Calculated properties

crystal, system, functional, remark, mean bond length of NH bound to 2 cations (at the polarization's negative face) [Å], mean Bader charge of NH bound to 2 cations (at the polarization's negative face) [e], mean bond length of O bound to 2 cations (at the polarization's negative face) [Å], mean Bader charge of O bound to 2 cations (at the polarization's negative face) [e], mean bond length of O bound to 3 cations (at the polarization's negative face) [Å], mean Bader charge of O bound to 3 cations (at the polarization's negative face) [e]
polar o-phase (Pca21) ZrO₂ (001) film with 6 layers of metal ions and vacuum on both sides, "c as polar axis, both surfaces NH-substituted (1 NH for 1 O per 27 Å² on each), P+ and P− faces as cut", r2SCAN+rVV10, "not checked against measurements; the film left that phase as it relaxed, and what it became depends on the search", 2.13, -1.17, 2.03, -1.29, 2.06, -1.29